Computed values

1. Al₂Zn₂La (I4/mmm, #139): r²SCAN shear modulus 54.5 GPa, Young's modulus 134 GPa